Simulation summary

crystal, space group, functional, result
CaLaPdZn2, Imm2, DFT (r2SCAN), cell parameter a 4.748 Å; b lattice parameter 5.009 Å; lattice constant c 9.442 Å; D_calc 6.155 g/cm^3; mean nearest-neighbor separation 2.757 Å; minimum distance from La to its nearest neighbors 3.032 Å
ScInAlGaN4, Cm, hybrid DFT (HSE06), mean nearest-neighbour (NN) distance of aluminum for a coordination number of 6 2.114 Å; mean nearest-neighbour (NN) distance of gallium for a coordination number of 6 2.182 Å
Sc4AsTe3, Cmmm, PET-OMAD-S (machine-learned potential), cell volume per atom 23.2 Å3/atom
BeMgSi2P4, I-4, PET-MAD-S 1.6 (machine-learned potential), E_form -0.44 eV/atom